{"compound": "orthorhombic K2Cd3Te4", "space_group": "Pnma, #62", "method": "r²SCAN+rVV10", "mean Bader charge (K) [e]": 0.81, "mean Bader charge (Cd) [e]": 0.58, "mean Bader charge (Te) [e]": -0.84}
{"compound": "LiTlHg2I6", "space_group": "R-3", "method": "r²SCAN+rVV10", "mean Bader charge (Li) [e]": 0.90, "mean Bader charge (Tl) [e]": 0.59, "mean Bader charge (Hg) [e]": 0.46, "mean Bader charge (I) [e]": -0.40}